Li2UF8 (I4/m) by r2SCAN+rVV10 → volume 12.5 Å³ per atom